| Crystal | Symmetry | System | Theory | Work function φ [eV] |
|---|---|---|---|---|
| (0 1 0)-oriented Ca2InN surface | Cmcm | terminated by a half layer of In, with Ca beneath | r2SCAN | 3.97 |
| (1 0 1)-oriented Ca2Pt2Cd surface | Immm | terminated by a half layer of Cd, with Ca beneath | r2SCAN | 3.09 |
| (11-20)-oriented Zr6MnTe2 surface | P-62m | Zr-terminated, with 2 Zr and MnTe2 beneath | r2SCAN | 3.46 |
| (0 1 0)-oriented MgTi4N5 surface | Immm | MgTi4N5-terminated, with MgTi4N5 beneath | r2SCAN | 2.75 |
| LaRhSn2 | Cmcm | (001) surface, ending in LaSn2 over Sn | r2SCAN | 3.80 |
| (1 3 0)-oriented Cu3Sn surface | Cmcm | terminated by a half layer of Cu, with a half layer of Sn, Cu, Cu, CuSn, 2 Cu, Cu, Cu, 2 Cu, 2 Sn, 2 Cu, Cu, Cu, 2 Cu, CuSn, Cu, Cu, 2 Sn, 2 Cu and Cu beneath | r2SCAN | 4.51 |
| (01-12)-oriented Sr2LaMg9 surface | R-3m | terminated by 3 Mg, with Sr beneath | r2SCAN | 3.14 |
| HoIr2Si2 | P4/nmm | (100) surface, ending in HoIr2Si2 over HoIr2Si2 | r2SCAN | 4.37 |
| (0001)-oriented HfZrCN surface | R3m | Zr-terminated, with C beneath | r2SCAN | 4.54 |
| La3Ir2 | R-3 | (0001) surface, ending in 3 La over 3 Ir | r2SCAN | 2.72 |
| (1 1 0)-oriented L1₂-ordered Pt3Ag surface | - | terminated by a half layer of Pt, with PtAg beneath | r2SCAN | 5.12 |
| (11-20)-oriented Sc6FeGa2 surface | P-62m | terminated by 2 Sc, with FeGa2 beneath | r2SCAN | 3.24 |
| (1 0 -1)-oriented HgAs2 surface | C2/m | As-terminated, with As beneath | r²SCAN+rVV10 | 4.56 |
| (0001)-oriented GdNiZn surface | P-62m | Ni2Zn3-terminated, with Gd3Ni beneath | r2SCAN | 4.03 |
| (10-11)-oriented indium bismuthide surface | P6_3mc | terminated by a half layer of In, with Bi beneath | r²SCAN+rVV10 | 4.87 |
| (1 1 1)-oriented Heusler Ni2MnSb surface | Fm-3m | Ni-terminated, with Sb beneath | r2SCAN | 4.16 |